Task: estimate the DFT (r2SCAN) result for SrCaF4 [R-3m].
Answer: fluorine 2p occupation number per atom 5.8 and occupied F 2p band center relative to the valence band maximum -1.11 eV

Task: estimate the DFT (r2SCAN) result for monoclinic Sn4AgSr [P2_1/m].
Answer: silver 4d occupation number per atom 9.8, EF-referenced center of mass of the occupied Ag 4d partial DOS -5.63 eV, tin 5s occupation number per atom 1.7, EF-referenced center of mass of the occupied Sn 5s partial DOS -7.03 eV, tin 5p occupation number per atom 2.7 and EF-referenced center of mass of the occupied Sn 5p partial DOS -2.94 eV

Task: estimate the DFT (r2SCAN) result for orthorhombic In3Ca4Si [Pmm2].
Answer: indium 5s occupation number per atom 1.4, EF-referenced center of mass of the occupied In 5s partial DOS -5.32 eV, indium 5p occupation number per atom 2.9, EF-referenced center of mass of the occupied In 5p partial DOS -1.63 eV, silicon 3p occupation number per atom 3.7 and EF-referenced center of mass of the occupied Si 3p partial DOS -1.76 eV

Task: estimate the DFT (r2SCAN) result for orthorhombic Sn2CoY [Immm].
Answer: yttrium 4d occupation number per atom 2.2, EF-referenced center of mass of the occupied Y 4d partial DOS -2.32 eV, cobalt 3d occupation number per atom 8.1, EF-referenced center of mass of the occupied Co 3d partial DOS -1.26 eV, tin 5s occupation number per atom 1.4 and EF-referenced center of mass of the occupied Sn 5s partial DOS -7.63 eV

Q: What does r2SCAN+rVV10 give for monoclinic Sn2InYBr8 [P2/m]?
A: The tin 5p occupation number per atom is 1.4, the bromine 4p occupation number per atom is 5.4 and the occupied Br 4p band center relative to the valence band maximum is -2.99 eV.

Task: estimate the DFT (r2SCAN) result for SrHfZn4 [P6/mmm].
Answer: hafnium 5d occupation number per atom 4.0, EF-referenced center of mass of the occupied Hf 5d partial DOS -2.05 eV, zinc 3d occupation number per atom 9.9 and EF-referenced center of mass of the occupied Zn 3d partial DOS -7.37 eV

Task: estimate the DFT (r2SCAN) result for orthorhombic Zn2MgO3 [Immm].
Answer: zinc 3d occupation number per atom 9.9, occupied Zn 3d band center relative to the valence band maximum -4.77 eV, oxygen 2p occupation number per atom 5.4 and occupied O 2p band center relative to the valence band maximum -2.92 eV

Task: estimate the r2SCAN+rVV10 result for monoclinic C7H5BF2O3 [P2_1/c].
Answer: carbon 2p occupation number per atom 2.6, occupied C 2p band center relative to the valence band maximum -4.95 eV, hydrogen 1s occupation number per atom 0.6, occupied H 1s band center relative to the valence band maximum -6.09 eV, boron 2p occupation number per atom 1.3 and occupied B 2p band center relative to the valence band maximum -4.90 eV

Q: What does DFT (r2SCAN) give for monoclinic Nb4TaSe2S2 [C2/m]?
A: The sulfur 3p occupation number per atom is 4.3 and the EF-referenced center of mass of the occupied S 3p partial DOS is -5.85 eV.

Q: What does DFT (r2SCAN) give for orthorhombic InSrBa [Pnma]?
A: The barium 5p occupation number per atom is 6.0, the EF-referenced center of mass of the occupied Ba 5p partial DOS is -14.08 eV, the indium 5s occupation number per atom is 1.7, the EF-referenced center of mass of the occupied In 5s partial DOS is -4.92 eV, the indium 5p occupation number per atom is 3.4 and the EF-referenced center of mass of the occupied In 5p partial DOS is -0.77 eV.

Task: estimate the r2SCAN+rVV10 result for orthorhombic perrhenic anhydride [P2_12_12_1].
Answer: rhenium 5d occupation number per atom 3.8, occupied Re 5d band center relative to the valence band maximum -4.41 eV, oxygen 2p occupation number per atom 4.6 and occupied O 2p band center relative to the valence band maximum -2.26 eV

Q: What does DFT (r2SCAN) give for cubic Ga7Co3 [Im-3m]?
A: The cobalt 3d occupation number per atom is 8.0, the EF-referenced center of mass of the occupied Co 3d partial DOS is -1.72 eV, the gallium 4s occupation number per atom is 1.1, the EF-referenced center of mass of the occupied Ga 4s partial DOS is -6.09 eV, the gallium 4p occupation number per atom is 2.0 and the EF-referenced center of mass of the occupied Ga 4p partial DOS is -3.77 eV.